Computed values

r2SCAN run on amorphous Ga-Zn-O with Ga:Zn = 1:2, O atom (bonded to 2 Ga and 1 Zn; 2.89 Å from the defect) at interstitial H (charge -1; as a hydroxyl; nearest metals Ga at 2.4 Å, Zn at 2.5 Å, Zn at 2.5 Å, Zn at 2.7 Å and Zn at 2.7 Å) (remark: such values missed their lab check; a learned potential made the glass; metals trap two of the electrons, and in HSE06 such forms are almost never as stable as charge +1; includes a lasting rearrangement of the glass) finished: ¹⁷O quadrupolar coupling constant C_Q = 2.54 MHz, EFG asymmetry parameter η = 0.55